Computed values

amorphous form of InGaZnO4, Ga atom (with a share of the trapped electrons; neighbours O at 1.85, 1.93 and 1.97 Å; nearest metal Zn at 2.42 Å; 1.53 Å from the defect) at an O vacancy (charge 0; the missing O was bonded to 1 Ga and 3 Zn; nearest metals Ga at 1.5 Å, Zn at 1.5 Å, Zn at 2.6 Å, Zn at 2.7 Å and Ga at 3.6 Å) | LAK on r2SCAN geometries (remark: such values missed their lab check; a learned potential made the glass) | quadrupole coupling C_Q of ⁷¹Ga: -31.3 MHz | field-gradient asymmetry η: 0.52
amorphous form of Ga2O3, Ga atom (bonded to 5 O; 3.98 Å from the defect) at interstitial H (charge +1; as a hydroxyl; nearest metals Ga at 2.3 Å, Ga at 2.3 Å, Ga at 2.8 Å, Ga at 2.8 Å and Ga at 3.2 Å) | HSE06 on r2SCAN geometries (remark: such values missed their lab check; a learned potential made the glass) | quadrupole coupling C_Q of ⁷¹Ga: 18.7 MHz